First-principles data

Within DFT (r2SCAN), hexagonal Ta4GaGeC2(11-20) surface [P-6m2] (7.9 Å film) is found to have an average nearest-neighbor distance ⟨dNN⟩ of 2.266 Å, a z_max − z_min of the slab's atomic positions of 6.926 Å and a minimum nearest-neighbour distance of 2.071 Å. Within HSE06+D3(BJ), orthorhombic W2TiMoS8 [Pmm2] is found to have a density of electronic states g(E) within roughly 0.4 eV on either side of the Fermi level of 0.169 states/eV per atom. Within DFT (PBEsol), rhombohedral Al5P2As2Sb(11-20) surface [R3m] (6.0 Å film) is found to have a surface energy per unit area of 0.8 J/m^2. Within optPBE-vdW, Nb substituting for Ta in Hf2Ta2CN3 [P-3m1] (1 in 8) is found to have a density of electronic states g(E) within roughly 0.4 eV on either side of the Fermi level of 0.319 states/eV per atom.